HSE06 on r2SCAN+rVV10 geometries predicts that a Pca2_1 HfO2 (010) slab in vacuum (6 cation layers) (polarization along c, H2O adsorbed on both sides, 1 per side per 26 Å² surface cell) (remark: not checked against measurements; sensitive to the arrangement of H) has a vacuum-level difference ΔE_vac between the two sides (absolute value) of 0.01 eV and an ionization potential change ΔI compared with the bare slab (bulk valence band top to vacuum level, both faces averaged) of -0.84 eV.